DFT results

Task: estimate the PBE0-D3(BJ) result for the gas-phase reaction BF3 + H2O → BF2(OH) + HF.
Answer: heat of reaction at 298 K (ΔH, negative if exothermic) 7.7 kJ mol⁻¹ and molar reaction entropy Δ_rS_m at 298 K and 1 bar 3 J/(mol K)

Task: estimate the PBE0-D3(BJ) result for the gas-phase reaction WBr6 + H2O → WBr5(OH) + HBr (remark: not checked against measurements).
Answer: heat of reaction at 298 K (ΔH, negative if exothermic) 1.6 kJ mol⁻¹ and molar reaction entropy Δ_rS_m at 298 K and 1 bar 24 J/(mol K)

Q: What does ωB97M(2)//PBE0-D3(BJ) give for the gas-phase reaction Mo((CH3)3CN)2(N(CH3)2)2 → Mo((CH3)3CN)2(CH3NCH2) + HN(CH3)2 (remark: not checked against measurements)?
A: The ΔH_rxn at 298 K is 214.8 kJ mol⁻¹.

Q: What does ωB97M(2)//PBE0-D3(BJ) give for the gas-phase reaction SnH3(NEt2) → SnH4 + EtN=CHMe (remark: not checked against measurements)?
A: The heat of reaction at 298 K (ΔH, negative if exothermic) is 59.2 kJ mol⁻¹.

Q: What does ωB97M-V//ωB97X-D3(BJ) give for the gas-phase reaction Ru(cyclo[CHCHCHCHN])(EtCp) + Si(OH)4 → Ru(OSi(OH)3)(EtCp) + cyclo[CHCHCHCHNH] (second reactant: a molecular model of a silanol, in a model with no Si-H; surface modeled: silica) (remark: not checked against measurements; the new group bends back onto the metal, which a surface may not allow)?
A: The heat of reaction ΔH at 298 K is 130.2 kJ mol⁻¹, the Gibbs free energy change for the reaction at 100 °C and 1 bar is 127.8 kJ mol⁻¹, the Gibbs free energy change for the reaction at 200 °C and 1 bar is 127.9 kJ mol⁻¹, the Gibbs free energy change for the reaction at 300 °C and 1 bar is 128.2 kJ mol⁻¹ and the Gibbs free energy change for the reaction at 400 °C and 1 bar is 128.7 kJ mol⁻¹.

Task: estimate the CCSD(T)//ωB97X-D3(BJ) result for the gas-phase abstraction WF5 + H → WF4 + HF (remark: the same calculation in ωB97M-V missed its lab check on transition metals' reaction enthalpies; strong spin-orbit coupling is left out).
Answer: heat of reaction ΔH at 298 K -125.9 kJ mol⁻¹

Task: estimate the PBE0-D3(BJ) result for the gas-phase reaction SnMe(NMe2)3 + HF → SnMeF(NMe2)2 + HNMe2 (remark: not checked against measurements).
Answer: heat of reaction at 298 K (ΔH, negative if exothermic) -68.2 kJ mol⁻¹ and molar reaction entropy Δ_rS_m at 298 K and 1 bar 42 J/(mol K)

Task: estimate the PW6B95-D3(BJ)//ωB97X-D3(BJ) result for the gas-phase oxidative addition RuCl4 + H2 → RuH2Cl4 (remark: the same calculation in ωB97M-V missed its lab check on transition metals' reaction enthalpies; a ground state's spin is unsure; a structure keeps a stray imaginary mode; spin-contaminated; a species has a lower, rearranged form; the bond is only partly broken in the product).
Answer: heat of reaction ΔH at 298 K 97.9 kJ mol⁻¹

Q: What does r2SCAN-D4//ωB97X-D3(BJ) give for the gas-phase reaction WCl5 + cyclo[NHSiH2NHSiH2] → W(NHSiH2NHSiH2Cl)Cl4 (second reactant: a molecular model of a silazane ring of two Si; surface modeled: silicon nitride) (remark: not checked against measurements; a structure keeps a stray imaginary mode; strong spin-orbit coupling is left out)?
A: The heat of reaction ΔH at 298 K is -156.9 kJ mol⁻¹.

Task: estimate the r2SCAN-D4//ωB97X-D3(BJ) result for the gas-phase insertion MoH2Cp2 + SiCl2 → MoH(SiHCl2)Cp2 (remark: the same calculation in ωB97M-V missed its lab check on transition metals' reaction enthalpies).
Answer: heat of reaction ΔH at 298 K -218.5 kJ mol⁻¹

Task: estimate the ωB97M-V//PBE0-D3(BJ) result for the gas-phase reaction Hf(iPr)(NMe2)3 → HfH(NMe2)3 + propene (remark: not checked against measurements).
Answer: heat of reaction at 298 K (ΔH, negative if exothermic) 96.4 kJ mol⁻¹, ΔGr at 298 K and 1 bar 47 kJ mol⁻¹, ΔGr at 500 K and 1 bar 12 kJ mol⁻¹ and ΔGr at 700 K and 1 bar -24 kJ mol⁻¹

Task: estimate the PBE0-D3(BJ) result for the gas-phase reaction SiCl2I2 → SiCl2 + I2 (remark: not checked against measurements).
Answer: ΔH_rxn at 298 K 291.8 kJ mol⁻¹ and ΔrS at 298 K, 1 bar 157 J/(mol K)

Q: What does CCSD(T)//ωB97X-D3(BJ) give for the bimolecular gas-phase exchange TiCl₄ + Al(CH₃)₃ → Ti(CH₃)Cl₃ + Al(CH₃)₂Cl (remark: not checked against measurements)?
A: The heat of reaction ΔH at 298 K is -18.0 kJ mol⁻¹.

Task: estimate the r2SCAN-D4//ωB97X-D3(BJ) result for the gas-phase reaction HfCpCl3 + Si(OH)(CH3)(OSiH3)2 → Hf(OSi(CH3)(OSiH3)2)Cl3 + CpH (second reactant: a molecular model of a silanol beside a methyl; surface modeled: a low-k organosilicate) (remark: not checked against measurements).
Answer: heat of reaction ΔH at 298 K -2.7 kJ mol⁻¹

Q: What does ωB97M-V//PBE0-D3(BJ) give for the gas-phase reaction CH3C(CH2)NCH2 → CH2CCH2 + CH2NH (remark: not checked against measurements)?
A: The ΔH_rxn at 298 K is 141.3 kJ mol⁻¹.

Task: estimate the ωB97M(2)//PBE0-D3(BJ) result for the gas-phase reaction GaMe2(OiPr) + NH3 → GaMe2(NH2) + iPrOH (remark: not checked against measurements).
Answer: heat of reaction at 298 K (ΔH, negative if exothermic) 24.3 kJ mol⁻¹

Task: estimate the PW6B95-D3(BJ)//ωB97X-D3(BJ) result for the gas-phase silylation Cu(P(CH3)3)Cp + SiH4 → Cu(P(CH3)3)(SiH3) + CpH (remark: not checked against measurements).
Answer: heat of reaction ΔH at 298 K 83.6 kJ mol⁻¹

Task: estimate the PW6B95-D3(BJ)//ωB97X-D3(BJ) result for the gas-phase insertion pathway from WO₂Cl₂ + SiH₂ to WO₂(SiH₂Cl)Cl (remark: the same calculation in ωB97M-V missed its lab check on transition metals' reaction enthalpies).
Answer: heat of reaction ΔH at 298 K -202.0 kJ mol⁻¹

Task: estimate the ωB97M(2)//PBE0-D3(BJ) result for the gas-phase reaction SiH3(NsBu2) + NH3 → SiH2(NH2)(NsBu2) + H2.
Answer: heat of reaction at 298 K (ΔH, negative if exothermic) -53.0 kJ mol⁻¹

Q: What does ωB97M-V//PBE0-D3(BJ) give for the gas-phase reaction BiH2(tBu) → BiH + isobutane (remark: not checked against measurements; spin-orbit coupling is treated only roughly)?
A: The heat of reaction at 298 K (ΔH, negative if exothermic) is -25.6 kJ mol⁻¹, the ΔGr at 298 K and 1 bar is -65 kJ mol⁻¹, the ΔGr at 500 K and 1 bar is -91 kJ mol⁻¹ and the ΔGr at 700 K and 1 bar is -116 kJ mol⁻¹.

Task: estimate the ωB97M-V//PBE0-D3(BJ) result for the gas-phase reaction Ti(C5Me5)(OMe)3 → Ti(C5Me5)H(OMe)2 + HCHO (remark: not checked against measurements).
Answer: heat of reaction at 298 K (ΔH, negative if exothermic) 208.4 kJ mol⁻¹, ΔGr at 298 K and 1 bar 161 kJ mol⁻¹, ΔGr at 500 K and 1 bar 127 kJ mol⁻¹ and ΔGr at 700 K and 1 bar 94 kJ mol⁻¹

Task: estimate the ωB97M-V//PBE0-D3(BJ) result for the gas-phase reaction RhCp(cod) + NH3 → Rh(NH2)(cod) + CpH (cod: 1,5-cyclooctadiene) (remark: not checked against measurements).
Answer: heat of reaction at 298 K (ΔH, negative if exothermic) 212.3 kJ mol⁻¹, ΔGr at 298 K and 1 bar 202 kJ mol⁻¹, ΔGr at 500 K and 1 bar 194 kJ mol⁻¹ and ΔGr at 700 K and 1 bar 185 kJ mol⁻¹

Task: estimate the PW6B95-D3(BJ)//ωB97X-D3(BJ) result for the gas-phase addition pathway from MoO₂F₂ + SiH₄ to MoH(O)(SiH₃O)F₂ (remark: not checked against measurements).
Answer: heat of reaction ΔH at 298 K -39.3 kJ mol⁻¹

Q: What does ωB97M-V//ωB97X-D3(BJ) give for the gas-phase oxidative addition MoCp2 + CH3OH → MoH(CH3O)Cp2 (remark: this method missed its lab check on transition metals' reaction enthalpies)?
A: The heat of reaction ΔH at 298 K is -76.9 kJ mol⁻¹, the Gibbs free energy change for the reaction at 100 °C and 1 bar is -3.5 kJ mol⁻¹, the Gibbs free energy change for the reaction at 200 °C and 1 bar is 15.7 kJ mol⁻¹, the Gibbs free energy change for the reaction at 300 °C and 1 bar is 34.7 kJ mol⁻¹ and the Gibbs free energy change for the reaction at 400 °C and 1 bar is 53.5 kJ mol⁻¹.